LaCu₂Si₂ in I4/mmm; r²SCAN with spin–orbit coupling (remark: not checked against measurements); AFS (sum of spin-up and spin-down): 20.1 Å⁻²; ⟨vF⟩: 7.83 ×10⁵ m/s; density of states at the Fermi level: 0.285 states/(eV atom)
α-cristobalite SiO₂ (101) slab, NH₂ coverage 4.9 nm⁻², etch step (*O)SiF3 + H2O(g) → *OH + SiF3(OH)(g) (H2O breaking the last Si-O back bond; once the site has reacted with 2 HF), 1.63 nm² cell; RPBE//r²SCAN+rVV10 (remark: r2SCAN+rVV10 missed its lab check on barriers; the surface is metastable, as it has a lower form); energy barrier from the adsorbed reactants to the transition state: 1.14 eV; transition state energy ETS referenced to the free reactants: 1.20 eV; ΔE‡_rev (adsorbed products → TS): 1.39 eV; ΔE_overall (maximum of later-state minus earlier-state energy, incl. desorption): 1.20 eV
rutile SnO₂, Cr_Sn center, charge 0, spin 1, about D2h symmetry, nucleus: Sn with 6 O at 2.05 to 2.08 Å, 3.16 Å from the atom with the most spin, mean of 2 alike; HSE (remark: the isotropic part lacks core polarization); isotropic ¹¹⁹Sn hyperfine coupling constant A_iso: -174 MHz; axial component b of the tin-119 hyperfine tensor (A∥ = A_iso + 2b): -4.19 MHz
Pt₂Si in I4/mmm, free-standing 0.7 nm thick (001) film, 5 atomic layers, both faces Si-terminated; RPBE on rescaled r²SCAN geometries (remark: not checked against measurements); energy ΔE above the bulk crystal at T = 0 K with diamond-phase Si as the reservoir for atoms in excess of stoichiometry: 0.250 eV/atom; surface energy per nominal area at 0 K (excess atoms referenced to diamond-cubic Si): 0.88 J/m^2
monoclinic HfO₂ in P2₁/c, Al_Hf–Al_Hf, net spin 1 μB at charge -1 and 0 μB at charge -2, in a metastable form at charge -1; HSE (remark: one charge is never the lowest (negative U); such values missed their lab check); energy of the effective phonon mode at charge -1, 1D configuration coordinate for the -1/-2 transition: 32 meV; relaxation energy in charge state -2, from the equilibrium geometry of charge state -1: 1.59 eV; Huang–Rhys factor S for relaxation in charge state -2 from the geometry of charge state -1: 39; energy of the effective phonon mode at charge -2, 1D configuration coordinate for the -1/-2 transition: 36 meV; emission linewidth at 0 K for electron capture by the -1 charge state: 0.67 eV
amorphous InGaZnO_x (In/Ga/Zn molar ratio 4/1/1), In atom (bonded to 6 O; to 5 O without the defect; 2.52 Å from the defect) at interstitial H (charge +1; as a hydroxyl; nearest metals In at 2.5 Å, In at 2.5 Å, In at 2.8 Å, In at 3.0 Å and In at 3.3 Å); HSE06 on r²SCAN geometries (remark: such values missed their lab check, which had only other elements; a learned potential made the glass); quadrupole coupling constant C_Q of ¹¹⁵In: 284 MHz
Pd2Al3 in P-3m1, free-standing 3.1 nm thick (0001) film, 30 atomic layers, both faces Al-terminated and cut 1.02 Å above the next Pd layer; PBEsol on rescaled r²SCAN geometries (remark: not checked against measurements); excess energy with respect to bulk at 0 K: 0.102 eV/atom; energy relative to bulk, normalised to the nominal surface area (T = 0 K): 1.60 J/m^2
orthorhombic Sb2Se3 in Pnma, F on Se's site, on the 4c site with 3 Sb neighbours at a mean 2.87 Å, with the pure elements as reservoirs; HSE (remark: not checked against measurements); defect formation energy E^f for a mid-gap Fermi level: -2.35 eV; q minimizing the formation energy E_f(q) at EF = Eg/2 above the VBM: 1 e; defect formation energy ΔHD,q (q = +1, EF = EV): -3.07 eV; defect formation energy ΔHD,q (q = -1, EF = EV): -0.69 eV
Hf-for-Ti substitution at the (100) 180° domain wall of tetragonal PbTiO₃, with a and b clamped to SrTiO3, charge 0, defect at (0.5, 0.5, 0.5) of the non-polar parent's cell, one defect per 65 Å² of wall, wall moving held flat; PBEsol on r²SCAN+rVV10 geometries (remark: not checked against measurements); migration barrier for the domain-wall step through the defect, easier direction: 0.237 eV
AlH3(N(CH3)3) adsorbed on Al/Sc-terminated Al3Sc(111) precovered with 3.0 (Cp) per nm², 2.03 nm² cell; rev-vdW-DF2 (remark: the surface itself rearranges; may include a further rebuilding of the surface); smallest bond length between Al of the adsorbate and Sc of the surface: 3.11 Å; smallest bond length between H of the adsorbate and Sc of the surface: 1.99 Å; intra-adsorbate Al–N bond length: 2.10 Å; intra-adsorbate C–N bond length: 1.48 Å; longest aluminum-hydrogen bond length in the adsorbate: 1.66 Å
amorphous InGaZnO_x (In/Ga/Zn molar ratio 2/3/1), metal atom (of those within 4 Å) whose 1s level changes most at an O vacancy (charge +2); HSE06 on r²SCAN geometries (remark: such values missed their lab check; a learned potential made the glass; some sites include a lasting rearrangement of the glass); mean abs(C_Q) of ⁶⁷Zn for 4 sites with Zn as that atom: 23.5 MHz; lower end of the range of ⁶⁷Zn C_Q magnitudes across 4 sites occupied by zinc: 18.1 MHz; maximum magnitude of the ⁶⁷Zn quadrupolar coupling constant C_Q over 4 sites where that atom is Zn: 27.2 MHz; standard deviation (1σ) of the magnitude of the ⁶⁷Zn quadrupolar coupling constant C_Q over 4 Zn sites: 4.1 MHz; ⁷¹Ga nuclear quadrupole coupling constant C_Q (mean absolute value, 18 sites with Ga in that position): 25.1 MHz; lowest absolute value of e²qQ/h (C_Q) for ⁷¹Ga among 18 such sites occupied by gallium: 6.3 MHz
a Si vacancy with added 3 H near the interface of Si2N2O on Si(001), 3.5 Å into the Si from interface 1; TASK (remark: one site in one model; one charge is only metastable; includes a wider rearrangement of the stack; an unsure charge correction; the same calculation in HSE06 missed its lab check); Fermi energy relative to the Si VBM at which charge states 0 and -1 are equally stable: 1.22 eV
amorphous InGaZnO_x (In/Ga/Zn molar ratio 10/1/1), O atom (neighbours Ga at 1.87 Å (which has 4 O), Ga at 1.88 Å (4 O), In at 2.07 Å (4 O)), defect-free, quenched sample 6, 1 eV broadening, energy scale calibrated to ZnO's measured peak; r²SCAN with a full core hole (remark: not checked against measurements; a learned potential made the glass); peak absorption cross section at the oxygen K edge (1st peak out of 3): 1.05 Mb; O K-edge XAS peak cross-section (peak 2 of 3): 0.90 Mb; O K-edge XAS peak height (absolute cross section, 3rd of 3 peaks): 0.38 Mb
amorphous Ga₂O₃, Ga atom (bonded to 4 O; 3.41 Å from the defect) at interstitial H (charge -1; as a hydroxyl; nearest metals Ga at 2.4 Å, Ga at 2.5 Å, Ga at 2.8 Å, Ga at 3.0 Å and Ga at 3.0 Å); r²SCAN (remark: not checked against measurements; a learned potential made the glass; metals trap two of the electrons; includes a lasting rearrangement of the glass; without the cell's charged background, about 0.2 eV higher per unit of positive charge; with the core hole its sign may differ); initial-state Ga 1s core-level shift (CLS) from the mean Ga binding energy in the defect-free film: 0.43 eV; defect-induced initial-state shift in the Ga 1s binding energy of the same atom: 0.04 eV
SrF2(111), reaction Sr(C2H5)* + F* + Zn(C2H5)2(g) → Sr(C2H5)2* + ZnF(C2H5)(g) at a top Sr atom (originally bonded to 7 F), 1.29 nm² cell; HSE06-D3(BJ)//r²SCAN+rVV10 (remark: not checked against measurements); reaction energy of ligand uptake: 1.93 eV
ligand-exchange pathway from W(CH₃)₃Br₂ + Al(CH₃)₃ to W(CH₃)₄Br + Al(CH₃)₂Br in the gas phase; ωB97X-D3(BJ); length of the newly formed W–C bond in the first product: 2.13 Å; Mayer bond order of the first product's new tungsten–carbon bond: 1.06; Hirshfeld partial charge on the W atom of the first product: 0.52 e; Al–Br internuclear separation for the new bond in the second-listed product: 2.27 Å; MBO(Al–Br) for the new bond in the second product: 1.12; Hirshfeld charge of the aluminum atom in the second product: 0.55 e
fluorinated rutile TiO₂(110) surface with 5.2 terminal and 5.2 bridging F atoms per nm², etch step *TiF2 + *O + HF(g) + H2O(g) → *TiF2-F + *O-H + H2O(g) (HF splitting its H-F bond over TiF2 and O, with H2O as the proton's relay), at a site where one Ti atom starts bonded to O at 1.86, O at 1.90, O at 1.90, O at 2.02, F at 1.97, F at 1.97 Å, 1.15 nm² cell; r²SCAN+rVV10 (remark: sensitive to the slab's thickness; the surface is metastable, as it has a lower form); length of the Ti–F bond formed in the reaction, in the product geometry: 1.75 Å; length of the O–H bond formed in the reaction, in the product geometry: 0.98 Å
Au in Fm3̄m, Ni on Au's site at the 1/2⟨110⟩ edge dislocation, Burgers vector 1/2⟨110⟩, line along ⟨112⟩, glide plane (111), one defect per 10.0 Å of line; GGA-PBEsol; distance between Ni and its closest neighboring atom in the bulk: 2.82 Å; net charge on the nickel atom from Löwdin population analysis, in the bulk: 0.18 e
amorphous InGaZnO_x (In/Ga/Zn molar ratio 1/2/1), O atom (bonded to 2 Ga and 1 Zn at 1.83 to 1.93 Å), defect-free, quenched sample 7; HSE06 on r²SCAN geometries (remark: such values missed their lab check; a learned potential made the glass); nuclear quadrupole coupling constant C_Q of ¹⁷O: 5.84 MHz
aqueous conversion of [La(C2H3O2)(OH)(H2O)7]⁺ (capped square antiprismatic, singlet, ligand bound by 1 carboxyl O) to [La(C2H3O2)(OH)(H2O)4]⁺ (pentagonal bipyramidal, singlet, ligand bound by 2 carboxyl O), balanced by liquid water; ligand, in any protonation state: acetate; r²SCAN-D4/SMD//B3LYP-D4 with no outer waters (remark: not checked against measurements); standard free energy change ΔG° at 25 °C: -2.1 kJ mol⁻¹
ScF3(100) at its sixfold site, ligand transfer F* + SiCl2(CH3)2 → Cl* + SiFCl(CH3)2, which hands Cl to a top Sc atom (originally bonded to 6 F), 1.62 nm² cell; r²SCAN+rVV10 (remark: this method missed its lab check on barriers; a lower path may exist; other bonds change too; the barrier may be largely the molecule's release from another site; the saddle covers only part of the step); intrinsic activation energy (relative to the adsorbed reactant): 0.38 eV; apparent activation barrier relative to the separated reactants: -0.60 eV; barrier for the reverse step, starting from the adsorbed products: 0.79 eV
the aqueous cleavage of the Sn-O bond of SnF3-OSn(OH)3 (a cluster model of SnO2) by HF2⁻, 3 further explicit waters, etchant at 1 mol/L, a path on which the metal first binds the new group; B3LYP-D4/C-PCM (remark: this method missed its lab check; the metal has fewer neighbors than in many solids, so may react far more easily than its film; the metal may hold too few waters; ωB97M-V's barriers on metals are below measured ones; forms with a further bridge, which can be much lower, were left out); Gibbs free energy at 25 °C of the upper point relative to the lower point (points taken from the ωB97M-V barrier): 85.5 kJ mol⁻¹
zinc-blende GaAs in F-43m, S on As's site next to a vacancy of Ga, charge 0, spin 1, about Cs symmetry, nucleus: As with 4 Ga at 2.45 to 2.47 Å, 4.07 Å from the atom with the most spin, mean of 2 alike; r²SCAN on HSE06 geometries (remark: the ground state is unsure); arsenic-75 quadrupolar coupling constant CQ: 9.55 MHz; Voronoi spin population of the atom: 0.042 electrons
gas-phase protolysis MgCp2 + HCl → MgCpCl + CpH; ωB97X-D3(BJ); ΔS‡(298 K, 1 bar) relative to separated reactants on the singlet surface: -124.6 J/(mol K); zero-point energy of the singlet transition state relative to the separated reactants: 1.3 kJ mol⁻¹